Computed values

| compound | symmetry | case | theory | remark | result |
|---|---|---|---|---|---|
| Ga4ScAlN6 | Cm | -2.4% uniaxial strain along [001] | PBE | - | hole mass (harmonic mean over directions) 0.671 m_e; energy relative to the unstrained cell 4.518 meV/atom; uniaxial stress, positive in tension -4.942 GPa |
| InHF | F-43m | - | rSCAN | - | density of states within about 0.2 eV of the Fermi level 0.550 states/eV per atom; mean Fermi velocity 3.308 10⁵ m/s |
| BaPbHf2O6 | P4/mmm | sheared by +1.8% between the [100] and [001] axes | MACE-MPA-0 (machine-learned potential) | - | energy relative to the unstrained cell 1.183 meV/atom; shear stress 1.437 GPa |
| Pt4Pd3NiSi8 | Pm | +1% biaxial strain in the (001) plane | r2SCAN | - | volume 14.8 Å³/atom |
| Cu2SnGeO4 | Cm | - | r2SCAN+rVV10 | doubtful: it includes the strain energy of another functional's geometry | formation energy -0.91 eV/atom |
| BaSrTi2O6 | P4/mmm | P4/mmm order with 33% unlike pairs | PBE | doubtful: the cells may differ in a second way, such as a distortion that only some of them made, so their differences needn't come from the stated change | volume 12.7 Å³/atom |
| MgCd2S3 | Imm2 | on the lattice of MgCd2Se3 | SCAN | - | hole mass (harmonic mean over directions) 0.536 m_e |
| Mg2Cd2Se3Te | P3m1 | - | SevenNet-0+D3(BJ) (machine-learned potential) | - | formation energy -0.80 eV/atom |
| W2Mo2Se7Te | Pm | +1.5% biaxial strain parallel to (100), zero out-of-plane strain | GFN1-xTB (tight binding) | doubtful: it relaxed to a cell whose proportions differ from the given one's by over 8% | calculated smallest direct gap 1.197 eV |
| PtWSe4 | P2/m | at 2 GPa | rev-vdW-DF2 | - | lattice constant a 5.383 Å; lattice constant b 3.519 Å; lattice constant c 6.555 Å; density 9.295 g/cm³; mean distance to the nearest neighbour 2.532 Å; shortest distance from Se to its first shell of neighbours 2.521 Å |
| Cd2SeTe | P-6m2 | - | MACE-MPA-0 (machine-learned potential) | - | volume 26.4 Å³/atom |
| WTe2 | - | nanosheet | PBEsol | - | hole mass (harmonic mean over directions) 0.419 m_e |
| Y3AlO6 | R3 | (0001) in-plane biaxial strain of +1.6% | PBEsol | - | volume 12.7 Å³/atom |
| PbSiPSb | R3m | on the lattice of PbSiAsSb | rev-vdW-DF2 | - | mean distance to the nearest neighbour 2.464 Å; mean distance from the P site to its first shell of neighbours 2.228 Å |
| TlI | - | nanosheet | LDA | - | electron affinity 2.84 eV |
| WP | P-6m2 | at 2.5 GPa | PBE | - | density of states within about 0.2 eV of the Fermi level 0.368 states/eV per atom; mean Fermi velocity 7.025 10⁵ m/s |
| Mg5SSe4 | I-4m2 | - | PET-OMAD-S (machine-learned potential) | - | elastic constant C44 19.19 GPa; Poisson's ratio (Hill average) 0.372; longitudinal speed of sound in a polycrystal 4.605 km/s; transverse speed of sound in a polycrystal 2.079 km/s; elastic Debye temperature 237.5 K |
| Ta2N2PCl | Pc | (010) in-plane biaxial strain of -2% | PBE | - | lattice constant a 5.891 Å; lattice constant b 5.397 Å; lattice constant c 5.452 Å; density 8.942 g/cm³; mean distance to the nearest neighbour 2.216 Å; shortest distance from P to its first shell of neighbours 2.513 Å |
| open-framework Si (Si24) | Cmcm | [010] axis strained uniaxially by -1.2% | PBE | - | longest distance from Si to its first shell of neighbours 2.390 Å; mean transverse strain 0.260 % |
| MgZn2O3 | I-4m2 | (001) in-plane biaxial strain of -1.2% | vdW-DF-C09 | - | lowest optical phonon at the zone centre (negative if imaginary) 131.3 cm⁻¹ |
| Cd3Al2Pb3C2 | P-6m2 | at 3 GPa | r2SCAN | - | density of states within about 0.2 eV of the Fermi level 0.413 states/eV per atom |
| Sn3GeSi2N8 | Imm2 | (010) in-plane biaxial strain of -2.4% | PET-OMAD-S (machine-learned potential) | - | energy relative to the unstrained cell 19.88 meV/atom; mean in-plane stress, positive in tension -11.89 GPa |
| Ca4PSbO | Cmcm | Amm2-ordered, unlike-pair fraction 78% | r2SCAN | doubtful: it includes the strain energy of another functional's geometry | formation energy -1.85 eV/atom |
| cubic perovskite SrTaO3 | Pm-3m | - | rev-vdW-DF2 | without LO-TO splitting | highest zone-center phonon frequency 610 cm-1 |